Computed values

Calculations on a surface Al atom (bonded to 3 O, and to N of the adsorbate; 0.4 Å above the adsorbate-free surface's top heavy atom) beside intact adsorbed trisilylamine on clean (0001)-oriented α-Al2O3 surface (θ = 0.73 nm⁻²) with r2SCAN ΔSCF on r2SCAN+rVV10 geometries (remark: its lab check passed, but had no case like this; at best metastable, as a reacted form is lower) yield an E_B(Al 2p3/2) − E_B(substrate Al 2p3/2) of -0.01 eV, an initial-state component of the Al 2p3/2 binding energy shift with respect to the substrate line of -0.23 eV and a screening component of the substrate-referenced aluminum 2p3/2 binding-energy shift of 0.22 eV.